First-principles data

B3 beryllium telluride (110) on top of cubic silicon(110); r2SCAN+rVV10 (remark: this method missed its lab check); CBO (BeTe − Si): 0.98 eV
rutile-type iridium oxide (100) covered by trigonal calcium hydroxide (0001); r2SCAN+rVV10 (remark: this method missed its lab check); high-frequency relative permittivity ε∞ of the film normal to the interface: 2.49
Pt(111) on WC-ended W2C(110) (ζ-Fe2N structure); r2SCAN+rVV10; film–substrate separation: 1.56 angstrom
bismuth replacing silicon at the interface between MoSi2(110) and Si(111), 1.95×10¹⁴ per cm²; hybrid DFT (HSE06) (remark: the contact is strongly strained; a lone dopant may differ; an idealized interface; the same calculation in r2SCAN failed its lab check); solute segregation energy ΔE_seg referenced to a bulk-like site in Si: -1.08 eV; interfacial segregation energy relative to bulk MoSi2: -3.84 eV; partitioning energy (bulk MoSi2 minus bulk Si): 2.76 eV
orthorhombic magnesium tetraboride (100) covered by tetragonal dimolybdenum nitride (100); r2SCAN+rVV10; minimum interfacial distance: 1.57 angstrom
amorphous Al0.5Si0.5O1.27N0.32 on GaN; r2SCAN with hybrid band edges (remark: a learned potential made the glass); VBO (GaN − Al0.5Si0.5O1.27N0.32): 0.653 eV
silver(001) deposited on magnesium titanate (10−14) (ilmenite structure); r2SCAN+rVV10 (remark: this method failed a lab check: a work of adhesion's change between two substrates); work of interfacial separation per unit area: 0.78 J/m2; work of adhesion (lesser of the work of separation and twice the metal surface energy): 0.78 J/m2; contact angle: 114 °
P4/nmm NdOCl(001) on P41212 TeO2(100); r2SCAN+rVV10; interface separation energy: 0.19 J/m2; minimum interfacial distance: 3.27 angstrom; interface dipole barrier: 0.15 eV
MgEr on H-terminated diamond(001); DFT (r2SCAN); energy per unit interface area: 1.03 J/m2
cubic zinc selenide (110) on top of cubic zinc sulfide (110); r2SCAN+rVV10 with dielectric-dependent hybrid r2SCAN band edges (remark: this method missed its lab check); CBO (ZnSe − ZnS): -0.46 eV
orthorhombic perovskite yttrium scandate (110) covered by rhombohedral ZnPdF6(01-12); r2SCAN+rVV10; interface separation energy: 1.70 J/m2; minimum interfacial distance: 1.95 angstrom; interface dipole barrier: 2.95 eV
a-ZrO2/crystalline AlMo interface, interfacial oxygen 4.5 nm⁻²; DFT (r2SCAN) (remark: a learned potential made the glass); workfunction of the detached gate metal: 4.616 eV; work of separation W_sep without relaxation: 2.780 J/m2
monoclinic xenon tetrafluoride (10-2) covered by cubic iron(110); r2SCAN+rVV10 (remark: this method failed a lab check: work of separation); interface separation energy: 4.13 J/m2
tetragonal HgCdTe2(001) [zincblende (100)] covered by tetragonal dihafnium silicide (001); r2SCAN+rVV10; minimum interfacial distance: 2.84 angstrom; interface dipole barrier: 0.23 eV
ZrNi2Si2 contact to Cd2SeTe(001); r2SCAN with HSE06 band edges (remark: this method failed its lab check); Ec − EF at the interface: -0.07 eV; EF − Ev at the interface: 1.16 eV
niobium disilicide contact to indium phosphide (110); DFT (r2SCAN); energy per unit interface area: 1.48 J/m2
P63/mmc Ti2AlC(0001) on P63/mmc GaSe(0001); r2SCAN+rVV10 with HSE06 band edges (remark: this method failed a lab check: a barrier's change between two metals on one substrate); Ec − EF at the interface: 1.32 eV; EF − Ev at the interface: 0.48 eV
orthorhombic Ba3P4(010) on top of chalcopyrite copper indium telluride (103); r2SCAN+rVV10 with HSE06 band edges; VBO (Ba3P4 − CuInTe2): -0.27 eV; CBO (Ba3P4 − CuInTe2): -0.03 eV
tetragonal magnesium fluoride (110) covered by body-centered cubic sodium(110); r2SCAN+rVV10; minimum interfacial distance: 2.43 angstrom; interface dipole barrier: -0.39 eV
D03 LaMg3(111) covered by C11b TaNi2(110); r2SCAN+rVV10; interface separation energy: 2.80 J/m2; minimum interfacial distance: 2.48 angstrom; ΔΦ (TaNi2 relative to LaMg3): 1.47 eV
orthorhombic tin monosulfide (100) covered by tetragonal Zr2Ni(110); r2SCAN+rVV10 (remark: this method failed a lab check: work of separation); interface separation energy: 2.61 J/m2
cubic titanium carbide (100) covered by trigonal Ni2In3(01-11); r2SCAN+rVV10; interface separation energy: 2.47 J/m2; minimum interfacial distance: 1.93 angstrom; ΔΦ (Ni2In3 relative to TiC): -0.34 eV
palladium monosilicide contact to silicon(001), with As segregation; r2SCAN with HSE06 band edges (remark: this method failed its lab check); Ec − EF at the interface: 0.39 eV; EF − Ev at the interface: 0.72 eV
Pm-3m LaB6(111) on I4/mmm Pt2Si(100); r2SCAN+rVV10; interface separation energy: 2.21 J/m2; minimum interfacial distance: 2.02 angstrom; ΔΦ (LaB6 relative to Pt2Si): -1.43 eV